Compound	Symmetry	Case	Method	Remark	Result
adsorbate-free α-Al2O3(0001)	-	etch step (*Br)2(*O)3AlBr → the surface without it + AlBr3(g) (AlBr3 leaving; once the site has reacted with 3 HBr), 1.37 nm² cell	r2SCAN+rVV10	the saddle covers only part of the step	calculated E_g of the thin slab at the TS, surface states included 4.49 eV
zinc-blende AlAs	F-43m	B migration by the interstitial mechanism, path: the lowest for long-range travel, charge +1	PBEsol	a rival form or path lies close; not checked against measurements	lowest eigenvalue of the saddle-point elastic dipole tensor relative to the orientation-averaged ground state (positive for lattice expansion) -3.8 eV; middle eigenvalue of ΔP = P_saddle − ⟨P_ground state⟩, with ⟨ ⟩ the average over orientations (positive for lattice expansion) -3.1 eV; highest principal value of the activation elastic dipole tensor (saddle point minus orientation-averaged ground state, positive for expansion) -2.0 eV
amorphous SiO2 with 4.1 OH per nm²	-	band of the bend of OH bonded to Si (mixed with the motion of the slab's own bonds; Si-O stretch of OH bonded to Si; the 3rd highest in wavenumber of 4 such; one mode per cell) at the reacting site before the step O-H* + SiMe3(NMe2) → O-SiMe2(NMe2)* + CH4, 1.5 nm² cell	rev-vdW-DF2	not checked against measurements; one small patch, and a learned potential made the glass; less sure, as it couples to atoms that were held	integrated IR absorption intensity per cell, polarised along the surface normal 62 km/mol
the reaction Ir(MeCp)(chd)* → Ir(cyclo[C(CH2)CHCHCHCH])(chd)* + H* on Ir(111) precovered with 3.7 NH per nm²	-	1.61 nm² cell, chd: 1,3-cyclohexadiene	harmonic transition-state theory on optB88-vdW//rev-vdW-DF2	the same calculation in rev-vdW-DF2 missed its lab check on clean surfaces' barriers; the search may have missed a lower arrangement of the layer; any barrier to entering the layer is left out; may be too fast, as any rise to the separated fragments isn't counted	decadic logarithm of the reactive sticking coefficient at 300 °C in the absence of blocking by the layer -5.7
bilayer of H-MoSTe (Te-Mo-S from the bottom) on WSe2 sliding from AbA BaB to AbA CbC stacking	-	sites lettered from the bottom, anions in capitals, strained to a common lattice	rev-vdW-DF2	not checked against measurements; sensitive to the choice of valence shells	interlayer E_bind for AbA BaB stacking 23.99 meV/Å^2; activation energy for sliding away from AbA BaB stacking 40.20 meV per unit cell; areal energy barrier for lateral sliding out of the AbA BaB stacking order 4.213 meV/Å^2; barrier to interlayer slip out of AbA CbC stacking 1.07 meV per unit cell; peak shear stress τ_peak for interlayer slip from AbA BaB stacking 781 MPa
non-crystalline InGaZnO4 formed by cooling at 270 kelvin per picosecond	-	Zn atom (neighbours O at 1.95, 1.97 and 1.98 Å; nearest metal Zn at 2.69 Å; 1.92 Å from the defect) at an O vacancy (charge +1; the missing O was bonded to 2 In and 2 Zn; nearest metals Zn at 1.9 Å, In at 2.2 Å, In at 2.3 Å, Zn at 2.5 Å and Zn at 3.2 Å)	r2SCAN	a learned potential made the glass; this form is never the stable one in HSE06	atomic s spin population ρ_s in the PAW sphere 0.032 electrons; p-orbital spin population in the atom's PAW sphere 0.032 electrons; d spin density integrated over the atom's PAW sphere 0.006 electrons
Ru2Al3 intermetallic	I4/mmm, No. 139	off-center F_Al, the 2a Al site	RPBE + defect scattering theory	not checked against measurements	orientationally averaged specific residual resistivity (dilute limit) 67.7 μΩ cm per at.%
(-211) twin boundary in monoclinic HfO2	-	-	r2SCAN	-	largest interstitial void radius, measured to the nearest nucleus 2.21 angstrom